Q: What does r2SCAN give for the (221) TiVTc2 surface (Fm-3m, no. 225)?
A: The surface energy is 3.15 J/m2.

Task: estimate the r2SCAN result for the (100) NiMn2Te4 surface (Fd-3m, no. 227).
Answer: surface energy 0.38 J/m2

Task: estimate the r2SCAN result for the (116) La4Zn2O surface (I4/mmm, no. 139).
Answer: work function 2.45 eV

Q: What does r2SCAN give for La6Ir3Sn (I4/mcm)?
A: The volume is 28.1 Å³/atom.

Q: What does r2SCAN give for the (210) NbCoSn half-Heusler surface (ISPIN = 1)?
A: The surface energy is 2.47 J/m2.

Task: estimate the r2SCAN, from the optical spectrum result for AlB2 (P6/mmm, no. 191) (wavelength: 215, thickness: 10).
Answer: plasma energy of the free electrons 9.19 eV

Q: What does HSE06 give for AgZn2GaTe4 (Cm, no. 8)?
A: The theoretical least direct gap is 0.60 eV.

Q: What does r2SCAN give for the (10-1) surface of TaNb2C2 (C2/c)?
A: The work function is 4.05 eV.

Q: What does r2SCAN+rVV10 give for NdSb (Fm-3m)?
A: The bulk modulus is 62 GPa.

Task: estimate the r2SCAN result for W2CoB2 (Immm).
Answer: bulk modulus 359 GPa

Q: What does r2SCAN+U give for LiVO(PO4)·2H2O (Cmce, no. 64)?
A: The formation energy is -1.93 eV/atom.

Task: estimate the r2SCAN result for NbN (Fm-3m, no. 225).
Answer: density 8.27 g/cm³, energy above competing phases 231 meV/atom, cohesive energy 6.72 eV/atom and states at Fermi level 0.43 per eV per atom
In experiments on it, the density is 8.4 g/cm³ (fcc, 298 K) and the cohesive energy is 7.405 eV per atom (NaCl type).

Task: estimate the r2SCAN result for NaAg3Ga2 (P6/mmm, no. 191).
Answer: theoretical band gap 0.00 eV

Task: estimate the r2SCAN+rVV10 result for I-Cu2WSe4.
Answer: shear modulus 19 GPa and Young's modulus 48 GPa

Task: estimate the strained cells' levels (r2SCAN, without spin-orbit coupling) result for Tl2HfTe3 (P2_1/m, no. 11) (temperature: 600, bands: hse06, carriers: holes, doping: 19).
Answer: holes' deformation potential 2.3 eV

Q: What does Boltzmann equation in r2SCAN+rVV10 give for Mg2HgCdS4 (I-42m, no. 121)?
A: The share of the lattice thermal conductivity that is tunnelling between modes at 300 K by the Boltzmann equation in r2SCAN is 4.42 %, the ratio of the lattice thermal conductivity in r2SCAN with dispersion forces at 300 K in the best direction to that in the worst is 2.28, the lattice thermal conductivity in r2SCAN with dispersion forces at 300 K in the worst direction is 1.90 W/(m K), the mean width of the phonons, as a share of their frequency, in r2SCAN with dispersion forces at 300 K is 2.3 % and the mean lattice thermal conductivity at 300 K by the Boltzmann equation in r2SCAN is 3.52 W/(m K).

Task: estimate the r2SCAN+rVV10 result for Sc3AsTe2 (C2/m, no. 12).
Answer: volume 23.6 Å³/atom

Q: What does r2SCAN give for the (113) surface of Ca3AgSn3 (C2/m)?
A: The surface energy is 0.75 J/m2.

Task: estimate the r2SCAN+rVV10 result for MgHgTe2 (R3m).
Answer: bulk modulus 41 GPa

Q: What does r2SCAN give for the (10-12) W5N6 surface (P6_3/mcm, no. 193)?
A: The surface energy is 2.80 J/m2.

Task: estimate the r2SCAN result for hexagonal Mn5Si3.
Answer: formation energy -0.38 eV/atom
When Mn5Si3 (P63/mcm) is measured, the formation enthalpy is -48 kcal/mol (D88, 298 K).

Q: What does r2SCAN give for Cr5Si (Cmmm, no. 65)?
A: The largest atomic moment is 2.26 μB, the magnetisation is 0.00 T, the size of the spin polarisation at Fermi level is 0.00 % and the lead of parallel spins over the best other order is -115 meV per magnetic atom.

Q: What does r2SCAN give for Ca2CeO4 (Pbam)?
A: The magnetic moment is 0.00 μB/atom.

Q: What does r2SCAN give for spinel ZnIn2O4?
A: The density is 6.71 g/cm³, the energy above competing phases is 33 meV/atom and the cohesive energy is 4.28 eV/atom.

Task: estimate the r2SCAN+rVV10 result for La3YSe6 (R-3, no. 148).
Answer: theoretical band gap 2.70 eV

Task: estimate the r2SCAN+rVV10 result for MnP-type ZrTe.
Answer: density 7.42 g/cm³, energy above competing phases 32 meV/atom, cohesive energy 5.28 eV/atom and states at Fermi level 0.37 per eV per atom

Q: What does PBEsol give for Tm3Sb (P4_2/n, no. 86) (wavelength: 633, thickness: 10)?
A: The yellowness b* is 5, the chroma C* is 5, the share of sunlight that a flat surface absorbs is 48 %, the transmittance of daylight through a film 10 nm thick is 36 %, the width of the hyperbolic range of photon energy is 0.00 eV and the contrast of the reflectance between polarisations at 633 nm is 3 points.

Q: What does an optimally tuned hybrid give for RbEr2CuS4 (Cmcm, no. 63) (remark: 4f levels left out)?
A: The theoretical band gap is 2.63 eV.

Task: estimate the r2SCAN result for Gd3In5O12 (Ia-3d, no. 230).
Answer: formation energy -2.47 eV/atom

Q: What does r2SCAN give for rock-salt CaPo?
A: The volume is 35.0 Å³/atom.

Q: What does Boltzmann equation in the hybrid HSE06, with Cd's mass set to 65.4 give for CdZn4Te5 (I-4, no. 82) (temperature: 300, mass of: Cd, mass: 65.4)?
A: The share of the lattice thermal conductivity that is tunnelling between modes at 300 K by the Boltzmann equation in HSE06, with one element's mass changed is 1.11 %, the share of the heat-carrying phonons' scattering that is by four-phonon collisions at 300 K by the Boltzmann equation in HSE06, with one element's mass changed is 17.6 %, the free path beyond which half of the heat is carried at 300 K by the Boltzmann equation in HSE06, with one element's mass changed is 365.8 nm, the lattice thermal conductivity along a at 300 K by the Boltzmann equation in HSE06, with one element's mass changed is 12.85 W/(m K), the lattice thermal conductivity along b at 300 K by the Boltzmann equation in HSE06, with one element's mass changed is 12.85 W/(m K) and the lattice thermal conductivity along c at 300 K by the Boltzmann equation in HSE06, with one element's mass changed is 12.73 W/(m K).

Q: What does G₀W₀@r2SCAN (with r2SCAN's spin-orbit coupling added) give for Hg3BeTe4 (P-43m)?
A: The theoretical least direct gap by G0W0 with spin-orbit coupling is 0.59 eV and the theoretical excess of the least direct gap over the band gap by G0W0 with spin-orbit coupling is 0.00 eV.